First-principles data

TaMoSe$_{3}$Te (P3m1, no. 156), antimony substitutional on tellurium (Sb$_{Te}$), 1 in 4; LDA (remark: doubtful: it includes the strain energy of another functional's geometry); substitution energy E$_{sub}$: 0.58 eV
GeSi$_{3}$ (Pmma, no. 51), phosphorus substitutional on silicon (P$_{Si}$) (site 3 of 3), 1 in 24; PBEsol (remark: doubtful); substitution energy E$_{sub}$: 0.17 eV
Ti$_{2}$Ta$_{2}$Si$_{3}$Ge (Pm, no. 6), gallium substitutional on germanium (Ga$_{Ge}$), 1 in 4; PBE; substitution energy E$_{sub}$: 0.00 eV
Hf3GeO8 (P-43m), Y substituting for Hf, 1 in 6; SevenNet-0 (machine-learned potential); substitution energy E$_{sub}$: 2.18 eV
rhombohedral perovskite cesium germanium tribromide, gallium substitutional on germanium (Ga$_{Ge}$), 1 in 7; PBE+D3(BJ) (remark: doubtful: it includes the strain energy of another functional's geometry); substitution energy E$_{sub}$: -0.03 eV
GeBiSbTe4 (R3m), Al substituting for Ge, 1 in 4; LDA (remark: doubtful: it includes the strain energy of another functional's geometry); substitution energy E$_{sub}$: -0.29 eV
Pt$_{5}$Ga$_{3}$ (Cmmm, no. 65), silicon substitutional on gallium (Si$_{Ga}$) (next to 2 Ga and 10 Pt), 1 in 12; MACE-MPA-0 (machine-learned potential); substitution energy E$_{sub}$: 0.28 eV
Ti$_{3}$W$_{3}$Al$_{2}$C$_{4}$ (P$\bar{3}$m1, no. 164), niobium substitutional on titanium (Nb$_{Ti}$) (3-fold site), 1 in 12; PBE; substitution energy E$_{sub}$: 0.88 eV